Simulation summary

Task: estimate the HSE06 result for Cu on C's site in C [Fd-3m] (neutral, 3 unpaired electrons) (remark: from a small supercell, whose images affect the defect strongly).
Answer: on-site IFC of Cu (isotropic) 31.5 eV/Å²

Q: What does PBEsol give for Cu on Al's site in zinc-blende AlAs [F-43m] (charge -2)?
A: The on-site IFC of Cu (isotropic) is 6.1 eV/Å².